Simulation summary

Crystal & Space group & Case & Method & Remark & Energy of substitution [eV] \\
\hline
TaNbAsP & Cc & Pb substituting for As (site 1 of 2), 1 in 8 & vdW-DF-cx & doubtful: it includes the strain energy of another functional's geometry & 3.22 \\
monoclinic TiSi$_{2}$C$_{3}$ & Cm, #8 & Al at the Si position (site 1 of 4), 1 out of 16 & r2SCAN+D3(BJ) & doubtful: the cell isn't fully relaxed & 1.45 \\